Simulation summary

Task: estimate the SevenNet-l3i5 (machine-learned potential) result for ordered Cd0.25Zn0.75O in R3m, No. 160 ((11-20) biaxial strain, ε = -2.4%).
Answer: cell volume per atom 13.2 Å^3/atom

Task: estimate the PET-OMat-S (machine-learned potential) result for Y3Au2In in P4/mmm.
Answer: cell volume per atom 24.5 Å^3/atom

Q: What does DFT-HSE06 give for AuMg4 in I4/mmm, No. 139 (remark: doubtful: it relaxed to a cell whose proportions differ from the given one's by over 8%)?
A: The cell volume per atom is 20.5 Å^3/atom.

Q: What does rigid-ion Morse (force field) give for ordered Ge0.5Sn0.5O2 in P2_1/c, No. 14?
A: The cell volume per atom is 10.6 Å^3/atom.